Task: estimate the GGA-PBEsol result for the clean distorted cubic TaN(100) surface with an adsorbed Au_4 cluster (lowest-energy geometry found, no chemical reaction with the support) (remark: the same calculation in r2SCAN+rVV10 missed its lab check; a larger cell may hold a lower, longer shape; a soft, vacancy-free slab, unlike the real crystal).
Answer: −E_form per atom of the adsorbed cluster, relative to isolated adatoms (positive = stable) 0.27 eV, dissociation energy for loss of one atom as an isolated adatom 0.37 eV, energy per metal atom referenced to the bulk phase of the metal 0.40 eV, cluster binding energy per atom with respect to atoms in vacuum (> 0 if bound) 3.33 eV and binding energy relative to separate adsorbed clusters of 2 and 2 atoms (positive if bound) 0.44 eV

Task: estimate the r2SCAN+rVV10 result for Co3 cluster on Cu(100) (lowest-energy geometry found, no chemical reaction with the support) (remark: this method missed its lab check).
Answer: −E_form per atom of the adsorbed cluster, relative to isolated adatoms (positive = stable) 0.33 eV, dissociation energy for loss of one atom as an isolated adatom 0.56 eV and cluster binding energy per atom with respect to atoms in vacuum (> 0 if bound) 3.74 eV

Task: estimate the rev-vdW-DF2 result for the GaAs(110)-supported Cu_6 cluster (bare support) (lowest-energy geometry found, no chemical reaction with the support) (remark: the same calculation in r2SCAN+rVV10 missed its lab check; an atom lies within the surface; a larger cell may hold a lower, longer shape; rests on an intact structure that is metastable against reacting with the surface).
Answer: −E_form per atom of the adsorbed cluster, relative to isolated adatoms (positive = stable) 0.69 eV, energy per metal atom referenced to the bulk phase of the metal 0.82 eV, cluster binding energy per atom with respect to atoms in vacuum (> 0 if bound) 2.78 eV, binding energy relative to separate adsorbed clusters of 4 and 2 atoms (positive if bound) 0.31 eV and binding energy relative to separate adsorbed clusters of 3 and 3 atoms (positive if bound) 1.00 eV

Q: What does r2SCAN+rVV10 give for a 6-atom rhodium cluster on the α-cristobalite SiO2(101) surface functionalized with 4.9 Si-CH3 groups/nm² (lowest-energy geometry found, no chemical reaction with the support) (remark: this method missed its lab check; an atom lies within the surface; rests on an intact structure that is metastable against reacting with the surface)?
A: The −E_form per atom of the adsorbed cluster, relative to isolated adatoms (positive = stable) is 1.56 eV and the dissociation energy for loss of one atom as an isolated adatom is 2.34 eV.

Task: estimate the r2SCAN+rVV10 result for a 2-atom Ir cluster on Si(111), with one CH3 on each top Si atom (lowest form found, unreacted with the surface) (remark: this method missed its lab check; may include a change of the surface itself; an atom lies within the surface; includes the cost of raising sunken adatoms to the surface; rests on an intact structure that is metastable against reacting with the surface).
Answer: −E_form per atom of the adsorbed cluster, relative to isolated adatoms (positive = stable) -1.23 eV and dissociation energy for loss of one atom as an isolated adatom -2.46 eV

Task: estimate the rev-vdW-DF2 result for a 6-atom Cu cluster on hydroxylated monoclinic HfO2(-111), with 2.3 terminal OH and 2.3 bridging OH per nm² (lowest-energy geometry found, no chemical reaction with the support) (remark: the same calculation in r2SCAN+rVV10 missed its lab check).
Answer: −E_form per atom of the adsorbed cluster, relative to isolated adatoms (positive = stable) 1.27 eV, dissociation energy for loss of one atom as an isolated adatom 1.54 eV, energy per metal atom referenced to the bulk phase of the metal 1.26 eV, cluster binding energy per atom with respect to atoms in vacuum (> 0 if bound) 2.33 eV, binding energy relative to separate adsorbed clusters of 4 and 2 atoms (positive if bound) 0.25 eV and binding energy relative to separate adsorbed clusters of 3 and 3 atoms (positive if bound) 1.62 eV

Q: What does HSE06+D3(BJ)//r2SCAN+rVV10 give for a cluster of 2 Ta atoms on a single layer of 1T-PtSe2 (lowest-energy configuration found, surface reaction allowed) (remark: the same calculation in r2SCAN+rVV10 missed its lab check; an atom lies within the surface; it reacts with the surface, and a lower structure may well be missing)?
A: The −E_form per atom of the adsorbed cluster, relative to isolated adatoms (positive = stable) is 0.58 eV and the cluster binding energy per atom with respect to atoms in vacuum (> 0 if bound) is 7.95 eV.

Task: estimate the r2SCAN+rVV10 result for a 5-atom Al cluster on bare β-Si3N4(0001) (lowest form found, unreacted with the surface) (remark: this method missed its lab check; the program warned about an electronic state; the surface is metastable, as it has a lower form).
Answer: −E_form per atom of the adsorbed cluster, relative to isolated adatoms (positive = stable) -0.68 eV and dissociation energy for loss of one atom as an isolated adatom -0.72 eV